{"compound": "α-cristobalite SiO2(101) surface with 4.9 single silanol groups per nm²", "system": "band of the O-H stretch of OH bonded to Si (one mode per cell) at the reacting site after the step O-SiMe3* + SiH2Cl2 → O-SiH2Cl* + SiMe3Cl (earlier: SiMe3(NMe2) binds at O-H and loses NMe2 as HNMe2), computational cell 1.6 nm² in area", "method": "GGA-PBEsol", "remark": "such values missed their lab check in r2SCAN+rVV10; the product may have lower forms", "harmonic frequency ω [cm⁻¹]": 3723}
{"compound": "hydroxylated α-Al2O3(0001) slab bearing 15.3 bridging OH per square nanometer of surface", "system": "band of the rock of CH3 bonded to Si (mixed with the bend of OH bonded to two Al; the 2nd highest in wavenumber of 3 such; 2 modes per cell) at the reacting site after the step O-H* + O-SiMe2(NMe2)* → (O)2SiMe2* + HNMe2 (earlier: SiMe2(NMe2)2 binds at O-H and loses NMe2 as HNMe2), computational cell 1.4 nm² in area", "method": "rev-vdW-DF2", "remark": "such values missed their lab check in r2SCAN+rVV10; the product may have lower forms", "intensity-weighted mean harmonic frequency [cm⁻¹]": 782}
{"compound": "4H-CSi", "system": "Mg–As defect pair (Mg_Si–As_Si), 4H polytype, charge -1, C1 symmetry, local vibrational mode: the 2nd highest of 5, mostly of atoms other than the defect's Mg, in a phonon gap", "method": "r²SCAN", "remark": "its lab check passed, but had no case like this; the structure may be metastable in r2SCAN", "harmonic frequency ω [cm⁻¹]": 711, "ω_harm (²⁶Mg substituted for ²⁴Mg at the defect Mg) [cm⁻¹]": 710, "harmonic frequency with ¹³C replacing one ¹²C atom 2.06 Å from the defect's Mg [cm⁻¹]": 693}
{"compound": "clean Si(001)-(2×1) surface", "system": "band of the Ge-H stretch of GeH2 bonded to Ge (the lower in wavenumber of 2 such; one mode per cell) at the reacting site after the step Ge2H6(g) → Ge2H5* + H* (at the two atoms of one dimer (bare Si and bare Ge)), computational cell 2.4 nm² in area", "method": "rev-vdW-DF2", "remark": "the product may have lower forms", "harmonic frequency ω [cm⁻¹]": 1963}
{"compound": "amorphous Si3N4 with 4.3 NH2/nm² and 4.3 NH/nm²", "system": "band of the symmetric N-H stretch of weakly hydrogen-bonded NH2 bonded to Hf and Si (mixed with the symmetric N-H stretch of weakly hydrogen-bonded NH2 bonded to Si; one mode per cell) at the reacting site after the step N-H* + HfCl4 → N-HfCl3* + HCl, computational cell 1.2 nm² in area", "method": "rev-vdW-DF2", "remark": "such values missed their lab check in r2SCAN+rVV10; one small patch, and a learned potential made the glass; the product may have lower forms", "harmonic frequency ω [cm⁻¹]": 3350}
{"compound": "amorphous HfO2 with 6.7 OH/nm²", "system": "band of the umbrella of CH3 bonded to Si (3 modes per cell) at the reacting site after the step O-H* + SiMe3(NMe2) → O-SiMe3* + HNMe2, computational cell 1.2 nm² in area", "method": "rev-vdW-DF2", "remark": "such values missed their lab check in r2SCAN+rVV10; one small patch, and a learned potential made the glass; the product may have lower forms", "intensity-weighted mean harmonic frequency [cm⁻¹]": 1233}
{"compound": "(2×1)-O on W(110), 0.5 ML, threefold hollow adsorption", "system": "gain peak (mostly the rock of CH3 bonded to N) in the infrared difference spectrum (after less before, reacting groups only, field normal to the surface, 20 cm-1 line width) of the step SiMe3(NMe2) → SiMe3* + NMe2*, computational cell 1.1 nm² in area", "method": "r²SCAN+rVV10", "remark": "such values missed their lab check in r2SCAN+rVV10; the product may have lower forms", "harmonic frequency ω [cm⁻¹]": 1205}
{"compound": "bare Ge(100), with buckled dimers (p(2×2))", "system": "gain peak (mostly the antisymmetric C-H stretch of CH3 bonded to C) in the infrared difference spectrum (after less before, reacting groups only, field normal to the surface, 20 cm-1 line width) of the step Hf(NEtMe)4 → Hf(NEtMe)3* + NEtMe*, 1.3 nm² cell", "method": "r²SCAN+rVV10", "remark": "the product may have lower forms", "harmonic frequency ω [cm⁻¹]": 3080}
{"compound": "clean (110) surface of molybdenum", "system": "band of the symmetric Mo-O stretch of O bonded to C and two Mo (mixed with the skeletal bend at O bonded to C and two Mo; one mode per cell) at the reacting site after the step OMe* → H2C=O* + H* (earlier: OMe is adsorbed alone), computational cell 1.1 nm² in area", "method": "GGA-PBEsol", "remark": "such values missed their lab check in r2SCAN+rVV10; the product may have lower forms", "harmonic frequency ω [cm⁻¹]": 476}
{"compound": "amorphous InGaZnO4 with 6.9 OH/nm²", "system": "band of the bend of OH bonded to Ga and In (mixed with the bend of NH bonded to C and Si; the lower in wavenumber of 2 such; one mode per cell) at the reacting site before the step O-H* + O-SiH2(NHtBu)* → (O)2SiH2* + tBuNH2 (earlier: SiH2(NHtBu)2 binds at O-H and loses NHtBu as tBuNH2), computational cell 1.2 nm² in area", "method": "r²SCAN+rVV10", "remark": "such values missed their lab check in r2SCAN+rVV10; one small patch, and a learned potential made the glass", "harmonic frequency ω [cm⁻¹]": 678}
{"compound": "wurtzite GaN", "space_group": "P63mc", "system": "As on N's site next to interstitial Be, charge +2, Cs symmetry, local vibrational mode: the 5th highest of 7, in a phonon gap", "method": "r²SCAN", "remark": "its lab check passed, but had no case like this", "harmonic frequency ω [cm⁻¹]": 453}
{"compound": "clean (0001) surface of ruthenium", "system": "band of the Ru-W stretch of W bonded to four F and three Ru (mixed with the Ru-F stretch of F bonded to Ru and W; one mode per cell) at the reacting site after the step WF5* → WF4* + F* (earlier: WF6 dissociates at its bond to F), computational cell 1.0 nm² in area", "method": "rev-vdW-DF2", "remark": "such values missed their lab check in r2SCAN+rVV10; the product may have lower forms", "harmonic frequency ω [cm⁻¹]": 286}
{"compound": "2H-WSe2", "space_group": "P63/mmc", "system": "Cl on Se's site next to O on Se's site, 2H polytype, at the measured lattice, charge +1, C3v symmetry, local vibrational mode: the 3rd highest of 4", "method": "GGA-PBEsol", "remark": "may lie within the host's longitudinal optical band", "harmonic frequency ω [cm⁻¹]": 310}
{"compound": "baddeleyite (O2Zr)", "system": "Be-on-Zr substitution, charge -2, C1 symmetry, local vibrational mode: the 2nd highest of 2", "method": "RPBE at r²SCAN's lattice", "remark": "its lab check passed, but had no case like this; may lie within the host's longitudinal optical band", "harmonic frequency ω [cm⁻¹]": 852}
{"compound": "zinc-blende CdTe", "space_group": "F-43m, no. 216", "system": "P–As defect pair (P_Te–As_Te), charge +1, Cs symmetry, local vibrational mode: the highest of 4, mainly a stretch of As-P", "method": "HSE06 at r²SCAN's lattice", "harmonic frequency calculated in the 64-atom host supercell with one k-point [cm⁻¹]": 369}
{"compound": "Si0.5Ge0.5(100), with OH on each dimer's Si and H on its Ge, on alternate sides of the row", "system": "band of the antisymmetric N-C stretch of CH3 bonded to N (3 modes per cell) at the reacting site after the step O-H* + Hf(NMe2)4 → O-Hf(NMe2)3* + HNMe2, 1.2 nm² cell", "method": "GGA-PBEsol", "remark": "one random arrangement of the alloy; the product may have lower forms", "intensity-weighted mean harmonic frequency [cm⁻¹]": 1181}
{"compound": "wurtzite OZn", "space_group": "P6_3mc, no. 186", "system": "Li-on-Zn substitution, charge -1, C3v symmetry, local vibrational mode: the highest of 2, 2-fold degenerate, in a phonon gap", "method": "PBEsol at r²SCAN's lattice", "remark": "its lab check passed, but had no case like this", "harmonic frequency ω [cm⁻¹]": 342}
{"compound": "clean (111) surface of iridium", "system": "band of the scissor of CH2 bonded to C and Ir (mixed with the C-C stretch of CH2 bonded to C and Ir; one mode per cell) at the reacting site after the step Pt(MeCp)Me3 → C9H15Pt* + H* (Pt(MeCp)Me3 dissociates at a C-H bond of the ring's methyl), computational cell 1.0 nm² in area", "method": "GGA-PBEsol", "remark": "such values missed their lab check in r2SCAN+rVV10; the product may have lower forms", "harmonic frequency ω [cm⁻¹]": 1417}
{"compound": "2H-AlN", "system": "H–Li defect pair (H_i–Li_Al), charge +1, Cs symmetry, local vibrational mode: the only one, mainly a stretch of N-H", "method": "PBEsol at r²SCAN's lattice", "remark": "the ground state's spin is unsure", "harmonic frequency ω [cm⁻¹]": 3416}